DFT results

r2SCAN+rVV10 gives Tl4Y7UCl28 (thallium yttrium uranium chloride) (P1, No. 1) an average volume per atom of 27.1 Å³/atom.